| Compound | System | Theory | Remark | Core-level Hf 4f7/2 binding-energy shift (relative to the substrate's own line) [eV] | Initial-state part of the Hf 4f7/2 shift (relative to the substrate's own line) [eV] | Final-state (screening) part of the Hf 4f7/2 shift (relative to the substrate's own line) [eV] |
|---|---|---|---|---|---|---|
| (001) facet of monoclinic-phase HfO2, fluorinated to 7.6 bridging F per nm² | surface Hf atom (bonded to 4 O, 2 F and H; 1.1 Å below the adsorbate-free surface's top heavy atom) beside intact adsorbed Si2H6, coverage 0.95 per nm² | r2SCAN ΔSCF on r2SCAN+rVV10 geometries | its lab check passed, but had no case like this; one of several forms of this termination; the surface is metastable, as it has a lower form; less sure for a transition metal in a compound | 0.10 | -0.12 | 0.22 |